r2SCAN-D4//ωB97X-D3(BJ) predicts that the gas-phase dissociative electron attachment e⁻ + CrCp(CO)2(NO) → Cr(CO)2(NO)⁻ + Cp (remark: not checked against measurements; the double hybrid and the other functionals disagree) has a thermodynamic energy threshold E_thr at 0 K of 3.08 eV.

r2SCAN+rVV10 predicts that HfO2 in the monoclinic P21/c phase, anion-doped with S on 1.56% of anion sites (Hf32O63S periodic cell, no epitaxial constraint, relaxed lattice) has a mean Hf charge state from Bader partitioning, positive for electron loss of 2.72 e, a mean O charge state from Bader partitioning, positive for electron loss of -1.36 e and a mean S charge state from Bader partitioning, positive for electron loss of -1.16 e.

r2SCAN ΔSCF on r2SCAN+rVV10 geometries gives an N atom (bonded to 2 C and Si) of intact adsorbed SiH3(NiPr2) on fluorinated (-111) surface of monoclinic HfO2 with 18.3 F atoms per nm² (adsorbate coverage of 0.76 per nm²) (remark: not checked against measurements; the surface is metastable, as it has a lower form; a bond of the surface opens) a N 1s XPS chemical shift vs. the N atom bonded to 2 C and Si in the free SiH3(NiPr2) molecule of 0.22 eV, an initial-state term of the N 1s core-level shift versus N with 2 C and Si neighbours in SiH3(NiPr2) vapour of 1.32 eV and a final-state (screening) contribution to the N 1s core-level shift relative to N bonded to 2 C and Si in gaseous SiH3(NiPr2) of -1.10 eV.

r²SCAN predicts that a Sb-for-Si substitution at a Si dangling bond whose Si is back-bonded to two C and one N, near the nitrided SiO$_2$/4H-SiC(11$\bar{2}$0) interface (interface 1, depth 0.7 Å on the 4H-SiC side) (remark: one site in one model; shallow levels aren't counted) has a most stable charge state from the VBM to the CBM of 4H-SiC of 0.00 e.

r2SCAN+rVV10 predicts that a bilayer of SnSSe (Se-Sn-S from the bottom) on SnS2 with its upper layer shifted 7/12 of the cell's long diagonal from AbC CaB stacking (sites lettered from the bottom, anions in capitals, strained to a common lattice, AbC AbC is at 1/3) (remark: not checked against measurements) has a ΔE relative to AbC AbC stacking of 16.45 meV per unit cell, a d_int (distance between the layers' facing atomic planes) of 3.247 angstrom and an electrostatic potential difference (vacuum above minus vacuum below) of -278.9 mV.

G0W0@ωB97X-D3(BJ)//ωB97X-D3(BJ) predicts that gaseous SeCl(OSiMe3) (name: chloro(trimethylsiloxo)selenium) has an ionisation energy of occupied level 7, counted from the highest, degenerate levels grouped of 13.4 eV, an ionisation energy of occupied level 8, counted from the highest, degenerate levels grouped of 13.8 eV, an ionisation energy of occupied level 9, counted from the highest, degenerate levels grouped of 14.4 eV, an ionisation energy of occupied level 10, counted from the highest, degenerate levels grouped of 14.9 eV, an ionisation energy of occupied level 11, counted from the highest, degenerate levels grouped of 14.9 eV and an ionisation energy of occupied level 12, counted from the highest, degenerate levels grouped of 16.7 eV.

HSE06 ΔSCF on r2SCAN+rVV10 geometries predicts that an N atom (in C8H26HfN4; bonded to H, 2 C and Hf; donating an H bond to O) of reacted Hf(NMe2)4 (turned into C8H26HfN4 (with H2 from the slab, on O)) on hydroxylated monoclinic ZrO2(001), with 7.5 bridging OH per nm² (coverage 0.93 per nm²) (remark: its lab check passed, but had no case like this; other products may be lower) has a N 1s BE (vs. E_vac of the adsorbate-free surface, one-point calibration to experiment) of 404.64 eV.

ωB97M-V/SMD//B3LYP-D4 gives H3O⁺-mediated Si–Ge bond hydrolysis in Si(OH)3–GeH3 (SiGe cluster model) in aqueous solution (3 additional explicit water molecules, 1 M etchant, associative mechanism) (remark: this method missed its lab check; probably too high, as the hydronium must stay beside the bond) an electronic energy of the reactant complex relative to the isolated reactants of -38.3 kJ/mol, an Eel(TS1, Si-O formation) − Eel(separated reactants) of 11.6 kJ/mol, an electronic energy change from the separated reactants to the first intermediate (adduct) of 8.5 kJ/mol, an electronic energy of TS2 (Si-Ge bond cleavage and H transfer) relative to the separated reactants of 56.4 kJ/mol, an electronic energy of the post-cleavage intermediate Int2 (new ligand on the central atom) relative to the separated-reactant asymptote of 42.1 kJ/mol and a TS3 electronic energy relative to the sum of the isolated reactant energies (3-fold H transfer) of 50.5 kJ/mol.

HSE predicts that a Ti–B defect pair (Ti(Mg)–B(Mg)) in rock salt magnesium oxide (charge 0, spin 3/2, about C1 symmetry, nucleus: B with 3 O at 1.51 to 1.54 Å and 3 Mg at 2.51 to 2.54 Å, part of the defect, 3.03 Å from the atom with the most spin) (remark: a state with opposed spins is lower; the ground state is unsure; in a test radical the isotropic part was over 25% off the all-electron value) has an isotropic ¹¹B hyperfine coupling constant of 223 MHz and a ¹¹B anisotropic hyperfine constant b (A∥ = a + 2b) of 12.3 MHz.

r²SCAN gives an O atom (bonded to 2 Ga and 1 Zn; 3.73 Å from the defect) at interstitial H (charge +1; as a hydroxyl; nearest metals Ga at 2.4 Å, Zn at 2.6 Å, Ga at 2.6 Å, Zn at 3.1 Å and Ga at 3.1 Å) in amorphous Ga-Zn-O with Ga:Zn = 5:1 (remark: such values missed their lab check; a learned potential made the glass; includes a lasting rearrangement of the glass) a ¹⁷O C_Q of 6.03 MHz and an asymmetry ηQ of the quadrupole coupling tensor of 0.45.

DFT-LDA predicts that an α-In2Se3-type monolayer of Al2SeTe2 (Te-Al-Se-Al-Te from the bottom) (relaxed from a polar start, tetrahedral metal below and octahedral metal above) (remark: not checked against measurements) has an absolute VBM position (referenced to the vacuum above) of -5.725 eV and a conduction-band minimum (CBM) measured from the upper-surface vacuum level of -4.746 eV.

r2SCAN+rVV10 gives the reaction Ga-O + NH3 → Ga-NH2 + H-O of one molecule with one Ga-O bond in amorphous InGaZnO4 (at one 1.84 Å bond picked as typical, with the attacked Ga bonded to 4 O, and the leaving O to 2 Ga and 1 Zn at angles of 115° and 122° to the bond, with the molecule beside it, before it reacts) (remark: a learned potential made the glass; other bonds change too) a leaving-group distance d(Ga–O_lg) at the attacked Ga of 1.84 angstrom, a separation between the Ga under attack and the incoming molecule's N of 2.99 angstrom, a d(N_molecule–H_transferred) of 1.03 angstrom and a distance of the transferred hydrogen atom from the leaving oxygen atom of 4.20 angstrom.

PBE0-D3(BJ)/SMD//B3LYP-D4 with no outer waters and a literature proton hydration energy predicts that the aqueous-phase conversion of [Sn(C2H4NO2)(H2O)2]⁺ to [Sn(C2H4NO2)(OH)(H2O)] with release of H⁺ (ligand, in any protonation state: glycinate) (remark: the same calculation in ωB97M-V/SMD missed its lab check; the method's mean absolute error on like measurements is 4.1 log units) has an acid dissociation constant (pKa) at 25 °C of 3.6.

HSE06-D3(BJ)//r2SCAN+rVV10 gives the reaction O-H* + O-GeF3* → (O)2GeF2* + HF (later ligand exchange; following O-H* + GeF4 → O-GeF3* + HF; the grafted Ge is bonded to one O and one OH of the surface) on amorphous SiO2 with 4.1 OH per nm² (1.45 nm² cell) (remark: r2SCAN+rVV10 missed its lab check on barriers; one patch of a glass that a learned potential made) an activation energy Ea of 0.95 eV and an activation energy of the reverse reaction starting from the adsorbed products of 0.57 eV.

HSE gives Fe on Ga's site next to O on N's site in wurtzite GaN (space group P63mc) (charge +1, spin 5/2, about Cs symmetry, nucleus: O with 3 Ga at 2.02 to 2.04 Å and 1 Fe at 2.03 Å, part of the defect, 2.03 Å from the atom with the most spin) a ¹⁷O A_iso of -10.2 MHz, an anisotropic ¹⁷O hyperfine coupling constant b (A∥ = a + 2b) of -2.06 MHz, a ¹⁷O CQ of 1.20 MHz, an asymmetry of the EFG tensor of 0.07, a N↑ − N↓ in the atom's Voronoi cell of 0.104 electrons and a site-projected net spin of s character (PAW sphere) of 0.006 electrons.

rev-vdW-DF2 on r2SCAN+rVV10 geometries gives one Cl atom on unsupported pristine monolayer MoS2 in the 1H phase (remark: barely checked against measurements) an energy required to remove the atom from its most stable site to the free-atom state of 0.99 eV and an adsorption energy referenced to ½ Cl2, at the deepest site of 0.43 eV.